Sc5Ag3 (P63/mcm) was studied in r2SCAN meta-GGA, where its reflectance trough wavelength equals 490 nm and its reflectance at the dip equals 42 %.
hexagonal TaNbGaC (P6₃mc) was studied in r2SCAN meta-GGA, where its reflectance trough wavelength equals 560 nm and its reflectance at the dip equals 46 %.
tetragonal YAgAs₂ (P4/nmm) was studied in r2SCAN meta-GGA, where its reflectance trough wavelength equals 400 nm and its reflectance at the dip equals 37 %.
Within r2SCAN meta-GGA, tetragonal MgZrZn₂ (P4/mmm) is found to have a reflectance trough wavelength of 420 nm and a reflectance at the dip of 38 %.
Pd2ZrSb (P63/mmc) was studied in r2SCAN meta-GGA, where its reflectance trough wavelength equals 510 nm and its reflectance at the dip equals 43 %.
Mo2Cr (P-3m1) was studied in r2SCAN meta-GGA, where its reflectance trough wavelength equals 390 nm and its reflectance at the dip equals 57 %.
orthorhombic TmAsS (Pnma) was studied in r2SCAN meta-GGA, where its reflectance trough wavelength equals 420 nm and its reflectance at the dip equals 31 %.
orthorhombic CaPd₂Al₅ (Immm) was studied in r2SCAN meta-GGA, where its reflectance trough wavelength equals 570 nm and its reflectance at the dip equals 52 %.
Sc12Pt6Bi (Im-3) was studied in r2SCAN meta-GGA, where its reflectance trough wavelength equals 550 nm and its reflectance at the dip equals 48 %.
Within r2SCAN meta-GGA, cubic CoAl₂ (Fd3̄m) is found to have a reflectance trough wavelength of 410 nm and a reflectance at the dip of 40 %.
cubic LiMg₂Ag (Fm3̄m) was studied in r2SCAN meta-GGA, where its reflectance trough wavelength equals 550 nm and its reflectance at the dip equals 14 %.
Within r2SCAN meta-GGA, LaAg2SnSi (I4mm) is found to have a reflectance trough wavelength of 700 nm and a reflectance at the dip of 45 %.
tetragonal BaSr₂MgO (P4/mmm) was studied in r2SCAN+rVV10, where its reflectance trough wavelength equals 580 nm and its reflectance at the dip equals 34 %.
Within r2SCAN meta-GGA, orthorhombic Ag₅AuZn₆ (Cmmm) is found to have a reflectance trough wavelength of 480 nm and a reflectance at the dip of 56 %.
Within r2SCAN meta-GGA, tetragonal Ba₂In (I4/mmm) is found to have a reflectance trough wavelength of 400 nm and a reflectance at the dip of 36 %.
Within r2SCAN meta-GGA, hexagonal LuAgSn (P6̄2m) is found to have a reflectance trough wavelength of 660 nm and a reflectance at the dip of 48 %.
monoclinic Ta₁₀Nb (C2/m) was studied in r2SCAN meta-GGA, where its reflectance trough wavelength equals 550 nm and its reflectance at the dip equals 35 %.
orthorhombic Sr₂PtAuIn₄ (Amm2) was studied in r2SCAN meta-GGA, where its reflectance trough wavelength equals 630 nm and its reflectance at the dip equals 50 %.
hexagonal YRhAs (P6̄2m) was studied in r2SCAN meta-GGA, where its reflectance trough wavelength equals 480 nm and its reflectance at the dip equals 40 %.
monoclinic Pd₂PtSe₆ (C2/m) was studied in r2SCAN+rVV10, where its reflectance trough wavelength equals 530 nm and its reflectance at the dip equals 49 %.
Within r2SCAN meta-GGA, rhombohedral mercury (R3̄m) is found to have a reflectance trough wavelength of 630 nm and a reflectance at the dip of 34 %.
tetragonal Rb₂In₇Bi (P4̄m2) was studied in r2SCAN meta-GGA, where its reflectance trough wavelength equals 500 nm and its reflectance at the dip equals 49 %.
Within r2SCAN+rVV10, cubic BaNi₄Bi₁₂ (Im3̄) is found to have a reflectance trough wavelength of 520 nm and a reflectance at the dip of 59 %.
Within r2SCAN meta-GGA, tetragonal Sc₂Mg₂Ir₄B (I4/mmm) is found to have a reflectance trough wavelength of 470 nm and a reflectance at the dip of 45 %.
Within r2SCAN meta-GGA, tetragonal RhIrIn₂ (P4/mmm) is found to have a reflectance trough wavelength of 460 nm and a reflectance at the dip of 41 %.
tetragonal NbRh₄Pt₄ (I4/mmm) was studied in r2SCAN meta-GGA, where its reflectance trough wavelength equals 610 nm and its reflectance at the dip equals 66 %.
hexagonal La₃S₅ (P6₃/mcm) was studied in r2SCAN meta-GGA, where its reflectance trough wavelength equals 650 nm and its reflectance at the dip equals 17 %.
orthorhombic Ba₂Ga₃Ge (Fmmm) was studied in r2SCAN meta-GGA, where its reflectance trough wavelength equals 520 nm and its reflectance at the dip equals 37 %.
tetragonal Y₃Pd₂In (P4/mmm) was studied in r2SCAN meta-GGA, where its reflectance trough wavelength equals 650 nm and its reflectance at the dip equals 47 %.
Within r2SCAN meta-GGA, orthorhombic Lu₃C₂H (Immm) is found to have a reflectance trough wavelength of 470 nm and a reflectance at the dip of 32 %.
tetragonal ErFe₂Si₂ (I4/mmm) was studied in r2SCAN meta-GGA, where its reflectance trough wavelength equals 430 nm and its reflectance at the dip equals 38 %.
Within r2SCAN meta-GGA, rhombohedral AgSeS (R3m) is found to have a reflectance trough wavelength of 450 nm and a reflectance at the dip of 13 %.